* amorphous mixed oxide of indium, gallium and zinc in the atomic proportions 1:4:1, In atom (bonded to 5 O; to 6 O without the defect; 2.60 Å from the defect) at interstitial H (charge -1; as a hydroxyl; nearest metals Zn at 2.4 Å, Ga at 2.5 Å, In at 2.6 Å, Zn at 2.7 Å and Zn at 2.7 Å): LAK on r²SCAN geometries (remark: such values missed their lab check, which had only other elements; a learned potential made the glass; it may ionize in a larger cell; metals trap two of the electrons, and in HSE06 such forms are almost never as stable as charge +1) ¹¹⁵In NMR quadrupolar coupling parameter C_Q 199 MHz
* Te-doped 2H-WS₂ (P63/mmc, 6.25% of S sites substituted, 2.3×10²¹ cm⁻³), periodically doped bulk layered solid, neutral dopants, cell held at the pristine r2SCAN+rVV10 size and shape, no spin-orbit interaction: HSE06 on r²SCAN+rVV10 geometries (remark: not checked against measurements) relative conduction band velocity at E_F assuming one electron per dopant (doped over undoped, with the dopant-array band-folding correction) 1.12, Bloch spectral weight of the unfolded CB where E_F would lie if each dopant donated one electron 90 %, Te-projected weight of the conduction band at the E_F expected for one electron per dopant 3.5 %, fraction of the conduction band on the replaced host atom prior to doping, at the filling level for one electron per dopant 2.6 %